DFT results

We ran r2SCAN on an unsupported 1.1-nm-thick nanosheet with (100) faces, made of cobalt monosilicide [P2$_{1}$3] (film of 20 atomic layers, two mixed Co/Si surfaces cut 0.87 Å above the underlying Co/Si layer, top surface covered with an ordered nitrogen adlayer of 5.2 atoms nm⁻²) (remark: not checked against measurements; magnetic here, unlike the bulk, perhaps spuriously; the adsorbed layer is unstable against desorbing as molecules) and found that its energy of adsorption per nitrogen atom from 1/2 N$_{2}$, negative when bound, neglecting zero-point vibrations is 0.20 eV. We ran r2SCAN on an unsupported 1.18-nm-thick nanosheet with (111) faces, made of molybdenum [Im$\bar{3}$m] (13 atomic planes, ordered array of 5.8 N adatoms per nm² on the upper surface) (remark: not checked against measurements) and found that its energy of adsorption per nitrogen atom from 1/2 N$_{2}$, negative when bound, neglecting zero-point vibrations is -1.64 eV.